First-principles data

Q: What does PBEsol ΔSCF on r2SCAN+rVV10 geometries give for an O atom (bonded to C, and to Si of the surface; O-C 1.39 Å, O-surface Si 1.75 Å) of intact adsorbed W(CO)6 on clean CoSi2(111) with the surface stacking sequence Si/Co/Si (coverage 0.91 × 10¹⁴ cm⁻²) (remark: its lab check passed, but had no case like this; partly dissociated, with a bond stretched by over 18%; at best metastable, as a reacted form is lower)?
A: The core-level O 1s binding energy (from the Fermi level, calibrated to one measured line) is 531.12 eV.

Task: estimate the PBEsol ΔSCF on r2SCAN+rVV10 geometries result for a surface O atom (bonded to 5 Al; 2.2 Å below the adsorbate-free surface's top heavy atom; one of 2 alike) beside reacted CF3COOH (split into C2F3O2 (on Al) and H (on O)) on bare α-Al2O3(0001) (coverage 0.73 per nm²) (remark: its lab check passed, but had no case like this; other products may be lower).
Answer: core-level O 1s binding energy (from the vacuum level of the adsorbate-free surface, calibrated to one measured line) 535.87 eV and core-level O 1s binding-energy shift (relative to the substrate's own line) 0.40 eV

Task: estimate the HSE06 ΔSCF on r2SCAN+rVV10 geometries result for a surface O atom (bonded to H and In; accepting an H bond from O; 0.1 Å above the adsorbate-free surface's top heavy atom) beside intact adsorbed pyridine on a-InGaZnO4 (6.9 OH/nm²) (coverage 0.86 × 10¹⁴ cm⁻²) (remark: its lab check passed, but had no case like this; one small patch, and a learned potential made the glass; the surface is metastable, as it has a lower form; a bond of the surface opens).
Answer: core-level O 1s binding energy (from the vacuum level of the adsorbate-free surface, calibrated to one measured line) 535.91 eV and core-level O 1s binding-energy shift (relative to the substrate's own line) 1.38 eV

Task: estimate the HSE06 ΔSCF on r2SCAN+rVV10 geometries result for a surface O atom (bonded to 3 Sn; 3.3 Å below the surface's top heavy atom; one of 6 alike) of hydroxylated rutile SnO2(110), with 4.7 terminal OH and 4.7 bridging OH per nm² (remark: its lab check passed, but had no case like this).
Answer: core-level O 1s binding energy (from the vacuum level, calibrated to one measured line) 536.27 eV and core-level O 1s binding-energy shift (relative to the substrate's own line) 0.24 eV

Task: estimate the r2SCAN ΔSCF on r2SCAN+rVV10 geometries result for an O atom (in C7H6O; bonded to C, and to Si of the surface) of reacted benzaldehyde (turned into C8H9O (with CH3 from the slab, on Si)) on α-cristobalite SiO2(101) with 2.4 OSiMe3 and 2.4 OH per nm² (coverage 0.61 per nm²) (remark: its lab check passed, but had no case like this; one of several forms of this termination; other products may be lower).
Answer: core-level O 1s binding energy (from the vacuum level of the adsorbate-free surface, calibrated to one measured line) 536.55 eV, core-level O 1s binding-energy shift (relative to the substrate's own line) -0.72 eV, initial-state part of the O 1s shift (relative to the substrate's own line) -0.49 eV and final-state (screening) part of the O 1s shift (relative to the substrate's own line) -0.23 eV

Q: What does r2SCAN ΔSCF on r2SCAN+rVV10 geometries give for an O atom (bonded to C, and to Hf of the surface; O-C 1.27 Å, O-surface Hf 2.20 Å) of intact adsorbed CoCp(CO)2 on hydroxylated monoclinic HfO2(-111), with 2.3 terminal OH and 2.3 bridging OH per nm² (coverage 0.76 per nm²) (remark: its lab check passed, but had no case like this; a bond of the surface opens)?
A: The core-level O 1s binding energy (from the vacuum level of the adsorbate-free surface, calibrated to one measured line) is 536.48 eV, the core-level O 1s binding-energy shift (relative to the substrate's own line) is 1.28 eV, the initial-state part of the O 1s shift (relative to the substrate's own line) is 0.75 eV and the final-state (screening) part of the O 1s shift (relative to the substrate's own line) is 0.53 eV.

Task: estimate the RPBE ΔSCF on r2SCAN+rVV10 geometries result for an O atom (bonded to C, and to Al of the surface; one of 2 alike) of intact adsorbed Cr(CO)6 on clean NiAl(110) (coverage 1.08 × 10¹⁴ cm⁻²) (remark: its lab check passed, but had no case like this; at best metastable, as a reacted form is lower).
Answer: core-level O 1s binding energy (from the Fermi level, calibrated to one measured line) 531.62 eV

Q: What does r2SCAN ΔSCF on r2SCAN+rVV10 geometries give for a surface O atom (bonded to H and 2 Zr; 0.1 Å above the adsorbate-free surface's top heavy atom) beside reacted acetylacetone (enol) (split into C5H7O2 (on Zr) and H (on O)) on clean monoclinic ZrO2(-111) slab (coverage 0.75 × 10¹⁴ cm⁻²) (remark: its lab check passed, but had no case like this; other products may be lower)?
A: The core-level O 1s binding energy (from the vacuum level of the adsorbate-free surface, calibrated to one measured line) is 536.64 eV, the core-level O 1s binding-energy shift (relative to the substrate's own line) is 1.49 eV, the initial-state part of the O 1s shift (relative to the substrate's own line) is 0.35 eV and the final-state (screening) part of the O 1s shift (relative to the substrate's own line) is 1.14 eV.